Computed values

MgHfTiO5 [C2/m], (100)-oriented surface, thickness t = 10.0 Å / DFT-r2SCAN (remark: doubtful: it includes the strain energy of another functional's geometry) / surface energy per unit area 1.6 J/m²
ZnSiN2 [P3m1], (11-20)-oriented surface, thickness t = 7.6 Å / PBEsol+D3(BJ) (remark: doubtful: it includes the strain energy of another functional's geometry) / surface energy per unit area 1.8 J/m²
WMoSi4 [Cmmm], (010)-oriented surface, thickness t = 11.7 Å / RPBE (remark: doubtful: it includes the strain energy of another functional's geometry) / surface energy per unit area 2.3 J/m²
HfThSi2O8 [I-4m2], (100) surface, 6.9 Å film / DFT-PBEsol / surface energy per unit area 0.8 J/m²
Na2CdCl4 [Pbam], (010)-oriented surface, thickness t = 17.7 Å / DFT-PBE (remark: doubtful: it includes the strain energy of another functional's geometry) / surface energy per unit area 0.2 J/m²
hcp Au [P6_3/mmc], (0001)-oriented surface, thickness t = 21.9 Å / DFT-PBE (remark: doubtful: it includes the strain energy of another functional's geometry) / surface energy per unit area 0.7 J/m² [measured: Au (Fm-3m): mean surface energy = 1.35 J/m² (solid-vapor)]
zinc-blende GaP, (110)-oriented surface, thickness t = 21.1 Å / WC / surface energy per unit area 0.9 J/m² [measured: surface energy = 1.5 J/m² (single crystal, (110) face, indentation bend fracture)]
6R-CaSi2 [R-3m], (11-20) surface, 9.7 Å film / PBE+D3 (remark: doubtful: it includes the strain energy of another functional's geometry) / surface energy per unit area 1.1 J/m²
BAlN2 [Pmn2_1], (100)-oriented surface, thickness t = 12.7 Å / r2SCAN+rVV10 (remark: doubtful: it includes the strain energy of another functional's geometry) / surface energy per unit area 1.2 J/m²
PdNiAl3 [P3m1], (11-20)-oriented surface, thickness t = 8.1 Å / PET-OMat-S (machine-learned potential) / surface energy per unit area 1.4 J/m²
TaW [Cmmm], (010)-oriented surface, thickness t = 11.5 Å / DFT-PBE / surface energy per unit area 2.7 J/m²
orthorhombic AgInS2, (010)-oriented surface, thickness t = 8.2 Å / DFT-PBEsol / surface energy per unit area 0.4 J/m²